## Ir2MgB2 in #139
r2SCAN meta-GGA results
bulk modulus: 229 GPa

## Mn2Ba2RbF11 in #139
r²SCAN+U results
electrons per atom (filled shells, F 2p): 5.7
band centre from the valence band top (filled shells, F 2p): -3.75 eV

## GaPtPdLa in #164
r2SCAN meta-GGA results
electrons per atom (filled shells, La 5d): 2.0
band centre from the Fermi level (filled shells, La 5d): -2.79 eV
electrons per atom (filled shells, La 4f): 0.2
band centre from the Fermi level (filled shells, La 4f): -2.40 eV
electrons per atom (filled shells, Pd 4d): 9.3
band centre from the Fermi level (filled shells, Pd 4d): -3.34 eV

## NiTiP2O8 in #11
r²SCAN+U results
formation energy: -2.50 eV per atom

## RhTi4S8 in C2/m
r2SCAN meta-GGA results
elastic constant (C44): 59.7 GPa
elastic constant (C55): 42.5 GPa
elastic constant (C66): 43.1 GPa
elastic constant (C15): 1.5 GPa
elastic constant (C25): -6.5 GPa
elastic constant (C35): 6.9 GPa

## ZnFe9Si2 in #139
r2SCAN meta-GGA results
log moment slope with log volume: 1.03
hydrostatic bulk modulus: 159 GPa

## C13H13ClN2O in P-1
r²SCAN+rVV10 results
distance to the next valence band: 0.07 eV

## Sn3PoSe8 in #166
r²SCAN+rVV10 results
electrons per atom (filled shells, Sn 5s): 1.3
band centre from the valence band top (filled shells, Sn 5s): -7.59 eV
electrons per atom (filled shells, Sn 5p): 2.1
electrons per atom (filled shells, Po 6p): 3.0
electrons per atom (filled shells, Se 4p): 4.4
band centre from the valence band top (filled shells, Se 4p): -2.14 eV

## CaCO3-IIIb in P-1
r2SCAN meta-GGA results
bulk over shear modulus: 1.98
longitudinal sound speed: 6.34 km/s
transverse sound speed: 3.48 km/s
mean sound speed: 3.88 km/s
Debye temperature: 509 K
minimum lattice thermal conductivity: 1.4 W/(m K)
experimental value: CaCO3 (R-3c): Debye temperature 495 K (298 K, from elastic constants, sound velocities); CaCO3 (calcite, R-3c): longitudinal speed of sound 6.609 km/s (298 K, Hill average from measured single-crystal stiffnesses, ultrasonic pulse), transverse speed of sound 3.421 km/s (298 K, Hill average from measured single-crystal stiffnesses, ultrasonic pulse)

## AlGa2Hf2 in #43
r2SCAN meta-GGA results
interband ε2 (3 eV): 15
interband ε2 (5 eV): 12

## In2Ca2SrGe in #63
r2SCAN meta-GGA results
elastic constant (C44): 29.1 GPa
elastic constant (C55): 33.8 GPa
elastic constant (C66): 18.7 GPa

## Zr4NaS8 in #166
r²SCAN+rVV10 results
volume: 23.4 Å³ per atom